{"compound": "Cs2ReI2Br4", "space_group": "I4/mmm", "method": "HSE06 hybrid DFT", "calculated bandgap energy [eV]": 2.67}
{"compound": "Au3SiBi", "space_group": "Pmn21", "method": "r2SCAN meta-GGA", "density of states at the Fermi level [per eV per atom]": 0.21}
{"compound": "calcium magnesium bismuth arsenide CaMg2BiAs", "space_group": "P3m1", "method": "r2SCAN+rVV10", "bulk/shear modulus ratio": 1.46, "longitudinal wave speed cL [km s⁻¹]": 4.37, "vt [km s⁻¹]": 2.61, "mean sound velocity vm [km s⁻¹]": 2.89, "TD [K]": 290, "theoretical minimum κL [W/m-K]": 0.60}
{"compound": "intermetallic La2Ir7Al12", "space_group": "P-6", "method": "r2SCAN meta-GGA", "interband contribution to ε2 at 3 eV": 15, "interband contribution to ε2 at 5 eV": 9.9}
{"compound": "rubidium sodium yttrium chloride Rb2NaYCl6", "space_group": "P21/c", "method": "r2SCAN+rVV10", "NN Y–Cl separation [Å]": 2.62, "NN Na–Cl separation [Å]": 2.72, "NN Rb–Cl separation [Å]": 3.28}
{"compound": "intermetallic Zr2AuZn", "space_group": "Amm2", "method": "r2SCAN meta-GGA", "real part ε1 of the complex permittivity for 633 nm light": -2.7, "imaginary permittivity ε″ at 633 nm": 15}
{"compound": "chromium tin fluoride CrSnF5", "space_group": "Immm", "method": "r2SCAN+U", "3d-projected electron count per Cr site in the occupied bands": 3.9, "occupied Cr 3d band center relative to the valence band maximum [eV]": -2.76, "5s-projected electron count per Sn site in the occupied bands": 1.9, "occupied Sn 5s band center relative to the valence band maximum [eV]": -3.38, "5p-projected electron count per Sn site in the occupied bands": 0.6, "occupied Sn 5p band center relative to the valence band maximum [eV]": -5.21}
{"compound": "PHF4 (tetrafluorophosphorane)", "space_group": "P21/c", "method": "r2SCAN with spin–orbit coupling", "hole-band spin splitting [meV]": 0.00, "coefficient α of the SOC-induced valence-band spin splitting [eV Å]": 0.00, "conduction-band spin splitting [meV]": 0.00, "conduction-band spin-splitting constant α [eV Å]": 0.00}
{"compound": "barium indium germanide Ba4In3Ge", "space_group": "Pmm2", "method": "r2SCAN meta-GGA", "density of states at the Fermi level [per eV per atom]": 0.21}
{"compound": "intermetallic NbMnCoPt", "space_group": "Pmmm", "method": "r2SCAN meta-GGA", "unscreened Drude plasma frequency ħω_p [eV]": 4.42, "lowest principal unscreened plasma frequency [eV]": 3.83, "lowest plasmon energy [eV]": 13.06, "αs (opaque sample) [%]": 41, "visible light transmittance of a 10 nm film [%]": 11, "width of the energy range where the principal components of Re ε differ in sign [eV]": 0.00}
{"compound": "hafnium carbide Hf2C", "space_group": "P-3m1", "method": "r2SCAN meta-GGA", "NN Hf–C separation [Å]": 2.27}
{"compound": "rubidium protactinium sulfide Rb3PaS8", "space_group": "I-42m", "method": "r2SCAN+rVV10", "occupied S 3p band center relative to the valence band maximum [eV]": -2.78}
{"compound": "BaLaF5", "space_group": "P4/mmm", "method": "r2SCAN meta-GGA", "me* [m₀]": 12.00}
{"compound": "LaCuMgFeO6", "space_group": "Pc", "method": "r2SCAN+U", "energy above hull (E_hull) [meV atom⁻¹]": 128, "density ρ [g/cm3]": 5.69}
{"compound": "intermetallic Ba2LaPd9", "space_group": "R-3m", "method": "r2SCAN meta-GGA", "real part ε1 of the complex permittivity for 633 nm light": 1.2, "imaginary permittivity ε″ at 633 nm": 21}
{"compound": "Ni3Cr2V(PO4)6", "space_group": "R3", "method": "r2SCAN+U", "PDOS(EF) of nickel 3d orbitals per eV per atom of Ni": 0.71, "PDOS(EF) of chromium 3d orbitals per eV per atom of Cr": 0.12, "PDOS(EF) of vanadium 3d orbitals per eV per atom of V": 0.027, "PDOS(EF) of phosphorus 3p orbitals per eV per atom of P": 0.006, "PDOS(EF) of oxygen 2p orbitals per eV per atom of O": 0.24}
{"compound": "intermetallic TaIr3", "space_group": "P63/mmc", "method": "r2SCAN meta-GGA", "interband contribution to ε2 at 0.5 eV": 30, "interband contribution to ε2 at 0.75 eV": 26, "interband contribution to ε2 at 1 eV": 23, "interband contribution to ε2 at 1.25 eV": 18, "interband contribution to ε2 at 1.5 eV": 20, "interband contribution to ε2 at 2 eV": 24}
{"compound": "intermetallic MgNb4Rh5", "space_group": "P4/mmm", "method": "r2SCAN meta-GGA", "4d-projected electron count per Nb site in the occupied bands": 4.1, "occupied Nb 4d band centre relative to EF [eV]": -2.54, "4d-projected electron count per Rh site in the occupied bands": 8.3, "occupied Rh 4d band centre relative to EF [eV]": -2.88}
{"compound": "intermetallic PdAu2In2", "space_group": "R-3m", "method": "r2SCAN meta-GGA", "interband contribution to ε2 at 3 eV": 11, "interband contribution to ε2 at 5 eV": 5.5}
{"compound": "CdAs2 (cadmium diarsenide)", "space_group": "I4122", "method": "r2SCAN+rVV10", "E(VB) − E(VB−1) [eV]": 0.41}
{"compound": "intermetallic TaNbRhAu", "space_group": "P4mm", "method": "r2SCAN meta-GGA", "L* (CIELAB colour)": 79, "CIE a*": -2, "CIELAB b*": -1, "chroma (C*ab)": 3}
{"compound": "intermetallic Y2MgAu2", "space_group": "P4/mbm", "method": "r2SCAN meta-GGA", "average QTAIM charge of Y [e]": 1.70, "average QTAIM charge of Mg [e]": 1.07, "average QTAIM charge of Au [e]": -2.24}
{"compound": "Ba2SnF8", "space_group": "C2/m", "method": "r2SCAN meta-GGA", "density ρ [g/cm3]": 4.48}
{"compound": "TlGeAsO4", "space_group": "P21/m", "method": "r2SCAN+rVV10", "cell volume per atom [Å^3/atom]": 17.8}